We ran HSE06@PBE on the (100) surface of matlockite-type SrFBr [P4/nmm] (8.4 Å film) and found that its computed energy gap is 5.45 eV.
We ran r2SCAN+rVV10 on a sheet of SbPO4 [P21/m] (2 layers) and found that its hole eff. mass (directional harmonic avg.) is 1.593 m_0.
We ran r2SCAN on Hf2TiCN2 [Imm2] and found that its density of electronic states g(E) within roughly 0.2 eV on either side of the Fermi level is 0.311 states/eV per atom.
We ran PET-OMAD-S (machine-learned potential) on Sc substituting for Sr (Sc_Sr) in Sr₂TiRuO₆ [P4/mmm] (site fraction 1/8) and found that its energy of substitution is 1.01 eV.
When InGaAl2O6 [R3] is calculated with LDA, the me* is 0.32 m_0.
When the (100) surface of KMnP [P4/nmm] (3.8 Å slab) is calculated with PBE (remark: not the ground state), the surface energy γ is 0.64 J/m².
When a neutral Te vacancy (next to 1 Ag and 3 In) in AgInTe2 [R3m] (28-atom cell, from the pure elements) is calculated with PBEsol (remark: doubtful: it includes the strain energy of another functional's geometry), the formation energy is 2.44 eV.
We ran HSE06 on Te substituting for I in NaI [Fm-3m] (25% Te) and found that its computed widest gap in the density of states around EF is 3.599 eV, its computed electronic gap between occupied and empty levels is 0.000 eV, its net spin magnetisation per cell is 1 μ_B and its largest single-site spin moment (m_max) is 0.460 μ_B. In experiments on undoped NaI (Fm-3m), the band gap is 5.9 eV.
We ran r2SCAN on Sb substituting for Ta (Sb_Ta) in TaIrO₄ [Pmn2₁] (Sb doping level: 12.5%) and found that its density of electronic states g(E) within roughly 0.4 eV on either side of the Fermi level is 0.237 states/eV per atom.
When Si substituting for As in Ga4P3As [R-3m] (1 in 4) is calculated with PBE, the energy of substitution is 0.92 eV.
When the (110) surface of CsCl-type MgPd [Pm-3m] (6.8 Å film) is calculated with MACE-MPA-0 (machine-learned potential), the surface energy γ is 1.08 J/m².
We ran HSE06 on a (100) film of CsHF2 (about 9 Å thick (on the ordered crystal's own axes), with Br for the outermost F) and found that its EA is 1.84 eV.